First-principles data

With PET-OMat-S (machine-learned potential), we obtain for VRh (P2/m, no. 10) (+2% biaxial strain in the (001) plane, other dimensions held) a lowest optical phonon at the zone centre (negative if imaginary) of 100.5 cm⁻¹. Calculations on Mg2Hg2SSe3 (P3m1, no. 156) with LDA+SOC yield a lowest optical phonon at the zone centre (negative if imaginary) of 21.10 cm⁻¹. With GFN1-xTB (tight binding), we obtain for ZrSi3C4 (P-4m2, no. 115) a lowest optical phonon at the zone centre (negative if imaginary) of 97.59 cm⁻¹. Calculations on Lu2Sn (P63/mmc) with HSE06 yield a lowest optical phonon at the zone centre (negative if imaginary) of 57.22 cm⁻¹. Calculations on chalcopyrite CuInS2 (I-42d, no. 122) (-2% biaxial strain in the (100) plane) with PBEsol yield a lowest optical phonon at the zone centre (negative if imaginary) of 68.67 cm⁻¹. With HSE06, we obtain for Sc3GeSe2 (Immm, no. 71) (+1.5% uniaxial strain along [100]) a lowest optical phonon at the zone centre (negative if imaginary) of 108.5 cm⁻¹. Calculations on Pd3Au (I4/mmm) (at 8 GPa) with r²SCAN yield a lowest optical phonon at the zone centre (negative if imaginary) of 133.1 cm⁻¹. With LDA, we obtain for GeBi2Te4 (R-3m, no. 166) a lowest optical phonon at the zone centre (negative if imaginary) of 34.98 cm⁻¹. Calculations on Ag5Sn (R32) (+2.4% biaxial strain in the (10-10) plane) with r²SCAN yield a lowest optical phonon at the zone centre (negative if imaginary) of 50.11 cm⁻¹. Calculations on ZnInGaTe2S2 (P1) with r²SCAN yield a lowest optical phonon at the zone centre (negative if imaginary) of 68.26 cm⁻¹, a mean electronic relative permittivity of 7.327 and a long-wavelength refractive index (mean over directions) of 2.707. With SevenNet-0 (machine-learned potential), we obtain for Sc3C (R-3c) a lowest optical phonon at the zone centre (negative if imaginary) of 107.0 cm⁻¹. With PET-OMAD-S (machine-learned potential), we obtain for Ca6SSe3Te2 (C2/m, no. 12) a lowest optical phonon at the zone centre (negative if imaginary) of 58.37 cm⁻¹, a mean lattice thermal conductivity at 300 K of 4.636 W/(m K) and a mean lattice thermal conductivity at 300 K with a single isotope of each element of 4.726 W/(m K).